Computed values

Compound & Space group & Theory & Result \\
\hline
SrAu3Ge & P4/nmm & r2SCAN & intraband plasma frequency Ω_p 5.2 eV; root-mean-square Fermi velocity 0.73 ×10⁶ m/s; logarithmic average phonon frequency ω_log 4.0 meV; coupling-weighted RMS phonon energy 7.4 meV; electron-phonon coupling constant λ times mean square phonon energy 74 meV²; λ-weighted median phonon energy 3.2 meV \\
MnCu4In & P63mc & PBEsol & spin-resolved plasma frequency (majority channel) 4.2 eV; Fermi-level DOS of majority-spin electrons 0.18 per eV per atom; e–ph coupling parameter λ_maj of majority-spin electrons 0.32; majority-spin transport electron-phonon coupling constant 0.32; ω_p for minority-spin electrons 1.0 eV; N(E_F) for minority spin 0.062 per eV per atom \\
Zr₂Ga₃ intermetallic & Fdd2, no. 43 & r2SCAN & Drude plasma frequency in the a direction 3.1 eV; ω_p (E ∥ b) 2.6 eV; ħω_p,c 4.1 eV \\
LaIr2GeSi & I4mm & r2SCAN & intraband plasma frequency Ω_p 4.1 eV; root-mean-square Fermi velocity 0.63 ×10⁶ m/s; N_↑(E_F) + N_↓(E_F) 0.29 per eV per atom; electron–phonon coupling constant λ 0.25; transport electron-phonon coupling constant 0.25; median phonon energy weighted by α_tr²F(ω)/ω 14 meV \\
SnNb₃S₆ (tin niobium sulfide) & P6₃22, no. 182 & PBEsol + spin-orbit coupling & intraband plasma frequency Ω_p 2.3 eV; root-mean-square Fermi velocity 0.37 ×10⁶ m/s; N_↑(E_F) + N_↓(E_F) 0.29 per eV per atom; electron–phonon coupling constant λ 0.27; transport electron-phonon coupling constant 0.27; median phonon energy weighted by α_tr²F(ω)/ω 22 meV \\
Pd3S8 & R-3 & r2SCAN & intraband plasma frequency Ω_p 3.6 eV; root-mean-square Fermi velocity 0.51 ×10⁶ m/s; N_↑(E_F) + N_↓(E_F) 0.37 per eV per atom; electron–phonon coupling constant λ 0.45; transport electron-phonon coupling constant 0.49; median phonon energy weighted by α_tr²F(ω)/ω 20 meV \\
Zr₃Cu₄Ge₂ (zirconium copper germanide) & P-62m, no. 189 & r2SCAN & Drude plasma frequency in the a direction 2.1 eV; ħω_p,c 2.2 eV \\
Y₃ZrN₄ (yttrium zirconium nitride) & Cmmm, no. 65 & r2SCAN & intraband plasma frequency Ω_p 4.8 eV; root-mean-square Fermi velocity 0.90 ×10⁶ m/s; N_↑(E_F) + N_↓(E_F) 0.15 per eV per atom; electron–phonon coupling constant λ 0.34; transport electron-phonon coupling constant 0.41; median phonon energy weighted by α_tr²F(ω)/ω 45 meV \\
Co₃Ir intermetallic & Pmm2, no. 25 & PBEsol & spin-resolved plasma frequency (majority channel) 3.6 eV; Fermi-level DOS of majority-spin electrons 0.53 per eV per atom; e–ph coupling parameter λ_maj of majority-spin electrons 0.30; majority-spin transport electron-phonon coupling constant 0.35; ω_p for minority-spin electrons 3.6 eV; N(E_F) for minority spin 0.56 per eV per atom \\
SmPdIn intermetallic & P-62m, no. 189 & r2SCAN & intraband plasma frequency Ω_p 3.5 eV; root-mean-square Fermi velocity 0.29 ×10⁶ m/s; logarithmic average phonon frequency ω_log 9.7 meV; coupling-weighted RMS phonon energy 11 meV; electron-phonon coupling constant λ times mean square phonon energy 140 meV²; λ-weighted median phonon energy 10 meV \\
Sr2Ir & Fm-3m & r2SCAN & intraband plasma frequency Ω_p 3.4 eV; root-mean-square Fermi velocity 0.37 ×10⁶ m/s; N_↑(E_F) + N_↓(E_F) 1.04 per eV per atom; electron–phonon coupling constant λ 0.45; transport electron-phonon coupling constant 0.42; median phonon energy weighted by α_tr²F(ω)/ω 7.3 meV \\
W2MnB2 & P4/mbm & PBEsol & spin-resolved plasma frequency ω_p (each spin) 2.9 eV; density of states at the Fermi level per spin 0.22 per eV per atom; electron-phonon coupling strength for carriers of either spin 0.39; transport electron-phonon coupling constant for each spin channel 0.40 \\
purple plague (AuAl2) & Fm-3m & r2SCAN & intraband plasma frequency Ω_p 7.7 eV; root-mean-square Fermi velocity 1.19 ×10⁶ m/s; logarithmic average phonon frequency ω_log 19 meV; coupling-weighted RMS phonon energy 27 meV; electron-phonon coupling constant λ times mean square phonon energy 260 meV²; λ-weighted median phonon energy 30 meV \\
Ti₃B₄ (titanium boride) & Immm, no. 71 & r2SCAN & intraband plasma frequency Ω_p 4.1 eV; root-mean-square Fermi velocity 0.46 ×10⁶ m/s; logarithmic average phonon frequency ω_log 45 meV; coupling-weighted RMS phonon energy 53 meV; electron-phonon coupling constant λ times mean square phonon energy 630 meV²; λ-weighted median phonon energy 39 meV \\
BaRuIrGe₂ (barium ruthenium iridium germanide) & I-4m2, no. 119 & PBEsol + spin-orbit coupling & intraband plasma frequency Ω_p 3.5 eV; root-mean-square Fermi velocity 0.50 ×10⁶ m/s; N_↑(E_F) + N_↓(E_F) 0.38 per eV per atom; electron–phonon coupling constant λ 0.24; transport electron-phonon coupling constant 0.24; median phonon energy weighted by α_tr²F(ω)/ω 12 meV \\
Hf & P6₃/mmc, no. 194 & PBEsol + spin-orbit coupling & Drude plasma frequency in the a direction 4.5 eV; ħω_p,c 4.3 eV \\
CaTaIr2Al & I-4m2 & PBEsol + spin-orbit coupling & intraband plasma frequency Ω_p 3.3 eV; root-mean-square Fermi velocity 0.37 ×10⁶ m/s; logarithmic average phonon frequency ω_log 12 meV; coupling-weighted RMS phonon energy 17 meV; electron-phonon coupling constant λ times mean square phonon energy 100 meV²; λ-weighted median phonon energy 12 meV \\
CsCl-type ZrRu & - & r2SCAN & intraband plasma frequency Ω_p 4.8 eV; root-mean-square Fermi velocity 0.80 ×10⁶ m/s; logarithmic average phonon frequency ω_log 21 meV; coupling-weighted RMS phonon energy 22 meV; electron-phonon coupling constant λ times mean square phonon energy 77 meV²; λ-weighted median phonon energy 22 meV \\
RhCu₈ intermetallic & I4/mmm, no. 139 & r2SCAN & intraband plasma frequency Ω_p 5.9 eV; root-mean-square Fermi velocity 0.63 ×10⁶ m/s; N_↑(E_F) + N_↓(E_F) 0.39 per eV per atom; electron–phonon coupling constant λ 0.13; transport electron-phonon coupling constant 0.14; median phonon energy weighted by α_tr²F(ω)/ω 18 meV \\
Y₂Rh₃Ga intermetallic & R-3m, no. 166 & r2SCAN & intraband plasma frequency Ω_p 3.9 eV; root-mean-square Fermi velocity 0.48 ×10⁶ m/s; logarithmic average phonon frequency ω_log 13 meV; coupling-weighted RMS phonon energy 15 meV; electron-phonon coupling constant λ times mean square phonon energy 75 meV²; λ-weighted median phonon energy 13 meV \\
FeB-type HfSi & - & r2SCAN & intraband plasma frequency Ω_p 2.9 eV; root-mean-square Fermi velocity 0.56 ×10⁶ m/s; N_↑(E_F) + N_↓(E_F) 0.18 per eV per atom; electron–phonon coupling constant λ 0.14; transport electron-phonon coupling constant 0.14; median phonon energy weighted by α_tr²F(ω)/ω 17 meV \\
Zr₄Rh₇Ge₆ (zirconium rhodium germanide) & Im-3m, no. 229 & r2SCAN & intraband plasma frequency Ω_p 2.1 eV; root-mean-square Fermi velocity 0.29 ×10⁶ m/s; logarithmic average phonon frequency ω_log 17 meV; coupling-weighted RMS phonon energy 19 meV; electron-phonon coupling constant λ times mean square phonon energy 130 meV²; λ-weighted median phonon energy 18 meV \\
Pd₇Se₄ (palladium selenide) & P2₁2₁2, no. 18 & r2SCAN & intraband plasma frequency Ω_p 2.3 eV; root-mean-square Fermi velocity 0.29 ×10⁶ m/s; N_↑(E_F) + N_↓(E_F) 0.44 per eV per atom; electron–phonon coupling constant λ 0.40; transport electron-phonon coupling constant 0.41; median phonon energy weighted by α_tr²F(ω)/ω 11 meV \\
Bi₂InTe₄ (bismuth indium telluride) & R-3m, no. 166 & PBEsol + spin-orbit coupling & intraband plasma frequency Ω_p 3.6 eV; root-mean-square Fermi velocity 0.47 ×10⁶ m/s; N_↑(E_F) + N_↓(E_F) 0.74 per eV per atom; electron–phonon coupling constant λ 1.25; transport electron-phonon coupling constant 1.28; median phonon energy weighted by α_tr²F(ω)/ω 8.8 meV \\
ScTe₂ (scandium telluride) & Immm, no. 71 & PBEsol + spin-orbit coupling & Drude plasma frequency in the a direction 2.5 eV; ω_p (E ∥ b) 5.7 eV; ħω_p,c 1.4 eV \\
TiAs (titanium arsenide) & P6₃/mmc, no. 194 & r2SCAN & Drude plasma frequency in the a direction 2.8 eV; ħω_p,c 2.1 eV \\
PdPt₂Zn₃ intermetallic & P4/mmm, no. 123 & PBEsol + spin-orbit coupling & intraband plasma frequency Ω_p 6.9 eV; root-mean-square Fermi velocity 1.07 ×10⁶ m/s; logarithmic average phonon frequency ω_log 12 meV; coupling-weighted RMS phonon energy 15 meV; electron-phonon coupling constant λ times mean square phonon energy 36 meV²; λ-weighted median phonon energy 12 meV \\
TiP-type HfAs & - & PBEsol + spin-orbit coupling & intraband plasma frequency Ω_p 2.5 eV; root-mean-square Fermi velocity 0.44 ×10⁶ m/s; N_↑(E_F) + N_↓(E_F) 0.25 per eV per atom; electron–phonon coupling constant λ 0.19; transport electron-phonon coupling constant 0.22; median phonon energy weighted by α_tr²F(ω)/ω 13 meV \\
Ta₂V₃Si (tantalum vanadium silicide) & P6₃/mmc, no. 194 & PBEsol + spin-orbit coupling & Drude plasma frequency in the a direction 3.2 eV; ħω_p,c 3.9 eV \\
TbPtSn intermetallic & Pnma, no. 62 & r2SCAN & Drude plasma frequency in the a direction 3.0 eV; ω_p (E ∥ b) 4.7 eV; ħω_p,c 3.4 eV \\
Laves phase Mg₂Cu₃Si & - & r2SCAN & Drude plasma frequency in the a direction 4.6 eV; ħω_p,c 6.8 eV \\
Mo₂Ga₂C (molybdenum gallium carbide) & P6₃/mmc, no. 194 & r2SCAN & intraband plasma frequency Ω_p 3.6 eV; root-mean-square Fermi velocity 0.45 ×10⁶ m/s; N_↑(E_F) + N_↓(E_F) 0.35 per eV per atom; electron–phonon coupling constant λ 0.30; transport electron-phonon coupling constant 0.34; median phonon energy weighted by α_tr²F(ω)/ω 23 meV \\